Q: What does PET-OMat-S (machine-learned potential) give for the rubidium lanthanum sulfide RbLaS₂ (No. 166) (under biaxial strain of +1% in the (0001) plane)?
A: The lowest ω_opt(Γ) (< 0 if imaginary) is 61.74 cm-1.

Q: What does r2SCAN give for Ga2InN3 (P-3m1)?
A: The cell volume per atom is 10.4 A^3/atom.

Q: What does rev-vdW-DF2 give for PbGe2SiTe5 (P3m1) (remark: doubtful)?
A: The DOS within ~0.2 eV of EF is 0.451 states/eV per atom.

Task: estimate the PBEsol result for the Re-Cu-Al compound Re₂CuAl (No. 47).
Answer: DOS within ~0.2 eV of EF 0.875 states/eV per atom and ⟨vF⟩ 4.564 10⁵ m/s